Simulation summary

Y2O2Se in I4/mmm, at 3 GPa / PET-OMat-S (machine-learned potential) / volume: 17.3 Å³/atom